Within r²SCAN, NaCuMnSe₂ (P4/nmm) is found to have a net spin moment of 0.00 Bohr magnetons per atom. Within r²SCAN, KCaMnO₄ (Fdd2) (remark: the magnetic order is undecided) is found to have a net spin moment of 0.29 Bohr magnetons per atom. LiRuF₆ (P3̄1c) was studied in r²SCAN, where its net spin moment equals 0.00 Bohr magnetons per atom. Within r²SCAN, NaLi2Mg2H7 (I4/mmm) is found to have a net spin moment of 0.00 Bohr magnetons per atom. B₃Se₂S₃I₄ (P2/m) was studied in r²SCAN+rVV10, where its net spin moment equals 0.00 Bohr magnetons per atom. TaO₂Te (P2₁/m) was studied in r²SCAN, where its net spin moment equals 0.00 Bohr magnetons per atom. BaEuCd₂ (Fm3̄m) was studied in r²SCAN, where its net spin moment equals 0.00 Bohr magnetons per atom. Mn₂FeF₆ (Pnnm) was studied in r²SCAN+U, where its net spin moment equals 0.00 Bohr magnetons per atom. Lu₃Cu₄Si₄ (Immm) was studied in r²SCAN, where its net spin moment equals 0.00 Bohr magnetons per atom. PdTa₂S₅ (C2/m) was studied in GGA-PBE, where its net spin moment equals 0.00 Bohr magnetons per atom. Within r²SCAN+U, CaScMoO₄ (P4₁22) is found to have a net spin moment of 0.00 Bohr magnetons per atom. Pd₄Pt₃Cu₄ (C2/m) was studied in LDA, where its net spin moment equals 0.00 Bohr magnetons per atom.